Simulation summary

Task: estimate the PBEsol result for tetragonal Ba2MgSe2I2 (I4/mmm, no. 139) (in the unit cell of Ba2MgS2I2).
Answer: calculated band gap 1.59 eV

Task: estimate the evGW@r2SCAN result for orthorhombic Cd2SnO4 (Pbam, no. 55) (+2.4% equibiaxial strain in (100)).
Answer: calculated band gap 1.83 eV

Task: estimate the HSE06 result for Y4PSbBi2 (P2/m).
Answer: calculated band gap 0.00 eV

Q: What does HSE06 give for tetragonal Rb5AuO2Te (P4/mmm, no. 123)?
A: The calculated band gap is 2.35 eV.

Q: What does HSE06 give for monoclinic Mg2Zn3Se3TeS (Cm, no. 8)?
A: The calculated band gap is 2.17 eV.

Task: estimate the HISS result for CuAgCdGeS2Te2 (C2).
Answer: calculated band gap 1.10 eV

Q: What does TASK give for trigonal SrCdSbH (P3m1, no. 156) (in the unit cell of SrZnSbH)?
A: The calculated band gap is 2.01 eV.

Q: What does HSE06 give for orthorhombic Au2SbTe (Amm2, no. 38)?
A: The calculated band gap is 0.00 eV.

Q: What does evGW@r2SCAN give for monoclinic Na2YBiTe4 (P2/m, no. 10) (-2% equibiaxial strain in (100))?
A: The calculated band gap is 2.34 eV.

Q: What does r2SCAN+SOC give for MnRu3Ga2 (P-3m1) (on the lattice of MnNi3Ga2)?
A: The calculated band gap is 0.00 eV.

Q: What does HSE06+D3(BJ) give for monoclinic BiSbTe3 (P2/m, no. 10) (under 1.5 GPa)?
A: The calculated band gap is 0.29 eV.

Task: estimate the HSE06 result for Sn4HgSeTe4 (R3m) (remark: doubtful).
Answer: calculated band gap 0.44 eV

Task: estimate the r2SCAN+D3(BJ) result for monoclinic GaSbO4 (P2/c, no. 13).
Answer: calculated band gap 2.21 eV

Task: estimate the OFR2 result for hexagonal V4SnN2O (P-6m2, no. 187).
Answer: calculated band gap 0.00 eV

In the lab, unstrained ZrN (NaCl type, Fm-3m) shows a band gap of 0 eV (a metal, no gap).
Q: What does HSE06 give for rock-salt ZrN (Fm-3m) (+1.6% biaxial strain in the (110) plane, other dimensions held)?
A: The calculated band gap is 0.00 eV.

Q: What does LAK give for tetragonal TaPt4 (I4/m, no. 87)?
A: The calculated band gap is 0.00 eV.

When unstrained PbO2 (β, P42/mnm) is measured, the optical gap is 1.7 eV.
Task: estimate the PBEsol result for PbO2 (C2/m) (+3% uniaxial strain along [010]).
Answer: calculated band gap 0.00 eV

Q: What does r2SCAN50 give for orthorhombic Mg5HgO6 (Amm2, no. 38)?
A: The calculated band gap is 4.37 eV.

Q: What does HSE06 give for CdIn4As4S (R3m)?
A: The calculated band gap is 0.48 eV.

Task: estimate the BLYP result for hexagonal LaIr2Al3 (P6/mmm, no. 191).
Answer: calculated band gap 0.00 eV

Task: estimate the r2SCAN result for orthorhombic PbZn3SeTe3 (Pmm2, no. 25).
Answer: calculated band gap 1.06 eV

Task: estimate the HSE06 result for tetragonal Y3Ru2Ga (P4/mmm, no. 123).
Answer: calculated band gap 0.00 eV

Q: What does mBJ give for Au3TaTe4 (P-43m) (on the lattice of Ag3TaTe4)?
A: The calculated band gap is 1.17 eV.

As measured, TaAl (phase not stated) has a band gap of 0 eV (metallic, no gap).
Q: What does WC give for tetragonal TaAl (I4_1/amd, no. 141)?
A: The calculated band gap is 0.00 eV.